Computed values

OH-terminated α-cristobalite SiO2(101) with 4.9 single Si-OH groups per nm², loss peak (mostly the symmetric C-H stretch of CH3 bonded to N) in the infrared difference spectrum (after less before, reacting groups only, field normal to the surface, 20 cm-1 line width) of the step O-Hf(C5H5)(NMe2)(OH)* + H2O → O-Hf(C5H5)(OH)2* + HNMe2 (earlier: HfCp(NMe2)3 binds at O-H and loses NMe2 as HNMe2, then H2O replaces the grafted group's NMe2 with OH, releasing HNMe2), 1.6 nm² cell by r²SCAN+rVV10 (remark: not checked against measurements; the product may have lower forms) → IIR lost per cell (one line of equal height) 69 km/mol